First-principles data

TaFeB$_{3}$ (tantalum iron boride) (Cmcm, #63); r2SCAN meta-GGA; C* value in CIELAB colour space 2; L* value 78; colour coordinate a* 1; color coordinate b* 2; smallest principal value of ħω_p 2.64 eV; second-highest principal plasma energy divided by the highest 0.74
Co$_{4}$Ga$_{3}$Ge (cobalt gallium germanide) (Im$\bar{3}$m, #229); r2SCAN meta-GGA; C* value in CIELAB colour space 6; L* value 75.1; colour coordinate a* -3; color coordinate b* 4; smallest principal value of ħω_p 3.09 eV; second-highest principal plasma energy divided by the highest 1
Ga$_{2}$Cr$_{4}$CN (P$\bar{3}$m1, #164); r2SCAN meta-GGA; C* value in CIELAB colour space 2; L* value 75.5; colour coordinate a* -1; color coordinate b* 2; smallest principal value of ħω_p 1.45 eV; second-highest principal plasma energy divided by the highest 0.89
Ni3Sn-type InNi$_{3}$; r2SCAN meta-GGA; C* value in CIELAB colour space 6; L* value 83; colour coordinate a* 0.00; color coordinate b* 6; smallest principal value of ħω_p 1.94 eV; second-highest principal plasma energy divided by the highest 0.63
K2NiF4-type CoSr$_{2}$O$_{4}$; r2SCAN meta-GGA; C* value in CIELAB colour space 12; L* value 61; colour coordinate a* -1; color coordinate b* 12; smallest principal value of ħω_p 0.42 eV; second-highest principal plasma energy divided by the highest 0.97